With r²SCAN, we obtain for Er2Mg2Ru (space group I4/mmm) an absorption of a small sphere in water (400 to 700 nm) of 18 μm²/μm³ and an absorption of a small sphere in water (700 to 1350 nm) of 5.0 μm²/μm³.